DFT results

According to r2SCAN, Pt3Al2 (I4/mmm) has an average QTAIM charge of Pt of -1.49 e and an average QTAIM charge of Al of 2.24 e.
At the r2SCAN level, monoclinic Bi₄V₂O₁₁ (#8) shows an average QTAIM charge of Bi of 2.00 e, an average QTAIM charge of V of 2.25 e and an average QTAIM charge of O of -1.14 e.
At the r2SCAN level, alpha-mercuric chromate shows an average QTAIM charge of Hg of 1.27 e, an average QTAIM charge of Cr of 2.20 e and an average QTAIM charge of O of -0.87 e.
According to r2SCAN, tetragonal Zr₁₂AuIn₃ (#123) has an average QTAIM charge of Zr of 0.57 e, an average QTAIM charge of Au of -2.29 e and an average QTAIM charge of In of -1.50 e.
According to r2SCAN+rVV10, AgH2I3 (P-1) has an average QTAIM charge of Ag of 0.32 e, an average QTAIM charge of H of 0.04 e and an average QTAIM charge of I of -0.13 e.
At the r2SCAN level, Y2Mg3Ag2 (C2/m) shows an average QTAIM charge of Y of 1.52 e, an average QTAIM charge of Mg of 0.62 e and an average QTAIM charge of Ag of -2.45 e.
According to r2SCAN+rVV10, Zn2P2Se6 (R-3) has an average QTAIM charge of Zn of 0.87 e, an average QTAIM charge of P of 0.41 e and an average QTAIM charge of Se of -0.43 e.
According to r2SCAN, tetragonal ScMg₂Ag (#139) has an average QTAIM charge of Sc of 1.25 e, an average QTAIM charge of Mg of 0.55 e and an average QTAIM charge of Ag of -2.34 e.
At the r2SCAN+rVV10 level, monoclinic BaAgAuSiTe₄ (#5) shows an average QTAIM charge of Ag of 0.16 e, an average QTAIM charge of Ba of 1.45 e, an average QTAIM charge of Au of -0.26 e, an average QTAIM charge of Si of 0.88 e and an average QTAIM charge of Te of -0.56 e.
According to r2SCAN, tetragonal Co₈Cu (#139) has an average QTAIM charge of Co of 0.02 e and an average QTAIM charge of Cu of -0.15 e.
At the r2SCAN level, Ba4ONF2 (P2/m) shows an average QTAIM charge of Ba of 1.30 e, an average QTAIM charge of O of -1.49 e, an average QTAIM charge of N of -1.88 e and an average QTAIM charge of F of -0.91 e.
At the r2SCAN+rVV10 level, tetragonal Ca₂SnBi (#123) shows an average QTAIM charge of Ca of 1.34 e, an average QTAIM charge of Sn of -1.34 e and an average QTAIM charge of Bi of -1.34 e.
According to r2SCAN, hexagonal NiZn₂Al (#194) has an average QTAIM charge of Ni of -1.63 e, an average QTAIM charge of Zn of 0.03 e and an average QTAIM charge of Al of 1.57 e.
According to r2SCAN+rVV10, monoclinic K₂MgZr₂Se₆ (#12) has an average QTAIM charge of K of 0.81 e, an average QTAIM charge of Mg of 1.69 e, an average QTAIM charge of Zr of 2.09 e and an average QTAIM charge of Se of -1.25 e.
According to r2SCAN, Tl3HSe2O8 (C2/m) has an average QTAIM charge of Tl of 0.86 e, an average QTAIM charge of H of 0.64 e, an average QTAIM charge of Se of 2.91 e and an average QTAIM charge of O of -1.13 e.
At the r2SCAN+U level, ZnFeO(AsO4) (P212121) shows an average QTAIM charge of Zn of 1.38 e, an average QTAIM charge of Fe of 1.96 e, an average QTAIM charge of As of 2.84 e and an average QTAIM charge of O of -1.23 e.
At the r2SCAN level, NaPb2IO6 (Fm-3m) shows an average QTAIM charge of Na of 0.88 e, an average QTAIM charge of Pb of 1.47 e, an average QTAIM charge of I of 3.67 e and an average QTAIM charge of O of -1.25 e.
At the r2SCAN+rVV10 level, orthorhombic GaAlBr₄ (#52) shows an average QTAIM charge of Ga of 0.71 e, an average QTAIM charge of Al of 2.36 e and an average QTAIM charge of Br of -0.77 e.
According to r2SCAN, NbNi4Zn (F-43m) has an average QTAIM charge of Nb of 1.28 e, an average QTAIM charge of Ni of -0.37 e and an average QTAIM charge of Zn of 0.22 e.
At the r2SCAN level, HfTiNbPd (P4mm) shows an average QTAIM charge of Hf of 1.02 e, an average QTAIM charge of Ti of 1.02 e, an average QTAIM charge of Nb of -0.58 e and an average QTAIM charge of Pd of -1.46 e.
According to r2SCAN, triclinic Au₆GaGe (#2) has an average QTAIM charge of Au of -0.23 e, an average QTAIM charge of Ga of 0.78 e and an average QTAIM charge of Ge of 0.62 e.
At the r2SCAN+U level, Sr2FeCrO6 (P1) shows an average QTAIM charge of Sr of 1.63 e, an average QTAIM charge of Fe of 1.92 e, an average QTAIM charge of Cr of 2.19 e and an average QTAIM charge of O of -1.23 e.
At the r2SCAN level, Pd6Ge2P (P-62m) shows an average QTAIM charge of Pd of -0.13 e, an average QTAIM charge of Ge of 0.41 e and an average QTAIM charge of P of -0.06 e.
According to r2SCAN, orthorhombic NiPdTe (#62) has an average QTAIM charge of Ni of 0.07 e, an average QTAIM charge of Pd of -0.16 e and an average QTAIM charge of Te of 0.09 e.